Computed values

* Tb-Au-In compound Tb3Au2In3 (No. 189): DFT-r2SCAN theoretical density 10.38 g/cc, energy above the convex hull of competing phases 15 meV atom⁻¹, density of states at the Fermi level 0.46 per eV per atom
* CoSn(BO3)2 (No. 148): r2SCAN+U theoretical density 5.08 g/cc, energy above the convex hull of competing phases -5 meV atom⁻¹
* barium yttrium zinc oxide Ba5Y8Zn4O21 (No. 87): DFT-r2SCAN theoretical density 6.13 g/cc, energy above the convex hull of competing phases -6 meV atom⁻¹, cohesion energy 6.01 eV atom⁻¹
* SnSiO3 (No. 13): DFT-r2SCAN theoretical density 4.35 g/cc, energy above the convex hull of competing phases 38 meV atom⁻¹, cohesion energy 5.63 eV atom⁻¹